Computed values

gas-phase reaction Te(OH) → Te + OH by ωB97M-V//PBE0-D3(BJ) (remark: not checked against measurements; spin-orbit coupling is treated only roughly) => bond strength as the dissociation enthalpy at T = 298 K 249.3 kJ/mol, ΔG (298 K, 1 bar) 218 kJ/mol, ΔG (500 K, 1 bar) 196 kJ/mol, ΔG (700 K, 1 bar) 173 kJ/mol